Computed values

formula, case, method, remark, result
reaction WOCl4* + Si* → WOCl3* + SiCl* on Si-terminated tetragonal WSi2(112) precovered with 12.1 O per nm², in-plane cell area 1.24 nm², optB88-vdW//rev-vdW-DF2, "this method puts whole depositions too far uphill; the surface itself rearranges; it may split as it lands; the layer rearranges into a higher form than its reference, and a lower one may exist; an adsorbed state may be short-lived; may include a further rebuilding of the surface", reaction energy (each species adsorbed separately) 1.33 eV
Si0.5Ge0.5(100)-(2×1) with one F per dimer atom, "etch step (*Ge)GeF3 + *Ge-F → *Ge + *Ge + GeF4(g) (GeF4 leaving, with a neighbour's F; once the site has reacted with 2 F2), surface area of 1.22 nm² per cell", rev-vdW-DF2//r²SCAN+rVV10, not checked against measurements; one random arrangement of the alloy, "reaction energy (to the adsorbed products, before desorption) 0.85 eV"
"SiH3CH3* → CH3* + SiH3* over NiSi(111) terminated by Ni and Si, acac precoverage 1.9 nm⁻²", "1.54 nm² cell, acac: acetylacetonate", r²SCAN+rVV10//rev-vdW-DF2, not checked against measurements, reaction energy (each species adsorbed separately) -1.10 eV
reaction iPr-dad* → CH3CH(CH3)NCHCH* + CH3CH(CH3)N* on Al-terminated NiAl(100), "iPr-dad: 1,4-diisopropyl-1,4-diazabutadiene", RPBE//rev-vdW-DF2, not checked against measurements, reaction energy (each species adsorbed separately) -1.13 eV
reaction Co(CH3C(O)CC(CH3)O)(acac)2* → Co(acac)2* + CH3C(O)CC(CH3)O* on Co/Si-terminated CoSi2(110), acac: acetylacetonate, r²SCAN+rVV10//rev-vdW-DF2, this method puts whole depositions too far uphill; the surface itself rearranges, reaction energy (each species adsorbed separately) -0.52 eV
"otherwise clean Ge(001)-2×1, strained by +1.5% in its plane", "reaction SiH2Cl* → SiH2* + Cl* (decomposition of an adsorbed fragment; the group's Cl moves to a surface Ge atom that is three or more bonds from its site, and its Si atom bonds to a surface Ge atom that is two bonds from its site) at the two atoms of one dimer (Ge-SiH2Cl and Ge-Cl), 2.64 nm² cell", HSE06-D3(BJ)//r²SCAN+rVV10, not checked against measurements, "reaction energy (to the product, at the best site found) 0.07 eV"
reaction Zr(CH3O)(MeCp)(CH3)* → Zr(CH3O)(CH3)* + (MeCp)* on Al-terminated D023-ZrAl3(110), -, rev-vdW-DF2, this method puts whole depositions too far uphill, reaction energy (each species adsorbed separately) 0.83 eV
reaction MoCp2* → Mo(cyclo[CCHCHCHCH])(Cp)* + H* on Mo(111), -, RPBE//rev-vdW-DF2, "this method puts whole depositions too far uphill; an adsorbate's ring lies on the surface, and has nearly left its metal", reaction energy (each species adsorbed separately) -0.38 eV
GaF3(01-12) at its fivefold site, "ligand transfer F* + BCl3 → Cl* + BFCl2, which hands Cl to a top Ga atom (originally bonded to 5 F; already with 1 Cl in place of as many F), 2.01 nm² cell", HSE06-D3(BJ)//r²SCAN+rVV10, not checked against measurements; other bonds change too; the ligand ends on another atom, reaction energy (from the separated reactants to the separated products) -1.07 eV; desorption energy of the gaseous product -0.03 eV
reaction Zr(CH3O)(MeCp)* → Zr(CH3O)* + (MeCp)* on Si-terminated ZrSi2(021) (axes c < a < b), -, rev-vdW-DF2, this method puts whole depositions too far uphill, reaction energy (each species adsorbed separately) 1.09 eV
the reaction Si2H6* → SiH3SiH2* + H* on Si-terminated TaSi2(10-12) precovered with 7.9 Br per nm², 1.53 nm² cell, rev-vdW-DF2, not checked against measurements; the surface itself rearranges; it may split as it lands; an adsorbed state may be short-lived; the layer has a lower arrangement that the search missed; may include a further rebuilding of the surface, reaction energy (each species adsorbed separately) 0.55 eV
reaction H2* + Cl* → HCl* + H* on Si-terminated tetragonal MoSi2(112) precovered with 8.1 Cl per nm², in-plane cell area 1.24 nm², optB88-vdW//rev-vdW-DF2, not checked against measurements; the surface itself rearranges; the layer rearranges into a lower form than its reference; the layer has a lower arrangement that the search missed; may include a further rebuilding of the surface, reaction energy (each species adsorbed separately) -0.02 eV
the reaction TiF4* + SiCl3* → TiF3* + SiCl3F* on Si/Ti-terminated Ti5Si3(0001), -, rev-vdW-DF2, this method puts whole depositions too far uphill; the program warned about an electronic state, reaction energy (each species adsorbed separately) 0.47 eV
"Cl-covered monoclinic HfO2(-111), 9.2 Cl atoms/nm²", "ligand transfer Cl* + CF3COOH → CF3COO* + HCl, which hands CF3COO to a top Hf atom (originally bonded to 4 O and 3 Cl), surface area of 1.31 nm² per cell", rev-vdW-DF2//r²SCAN+rVV10, not checked against measurements; a far lower form of the product probably exists; includes the strain of a crowded layer, "reaction energy (from the separated reactants to the adsorbed products, before desorption) -0.09 eV"
"alpha-AlF3 (01-12), 5-fold coordinated site", "ligand transfer F* + SiCl4 → Cl* + SiFCl3, which hands Cl to a top Al atom (originally bonded to 5 F; already with 1 Cl in place of as many F), surface area of 1.92 nm² per cell", rev-vdW-DF2//r²SCAN+rVV10, not checked against measurements; other bonds change too; the ligand ends on another atom, reaction energy (from the most strongly bound state found to the separated products) 0.88 eV
the reaction CoH(PF3)3* → CoH(PF3)2* + PF3* on Co(0001), -, RPBE//rev-vdW-DF2, this method puts whole depositions too far uphill, reaction energy (each species adsorbed separately) -0.16 eV